{"formula": "Tl4Tb3YS8", "sg": "R-3m", "xc": "r²SCAN+rVV10", "DOS effective mass m_d* of the conduction band [m_e]": 2.3, "effective density of states for electrons at T = 300 K [cm⁻³]": 8.8e+19, "CB1–CB2 separation [eV]": 0.00, "m_h* [m_e]": 0.36, "DOS effective mass m*_DOS (holes) [m_e]": 0.40, "300 K effective density of valence-band states N_V [cm⁻³]": 6.3e+18}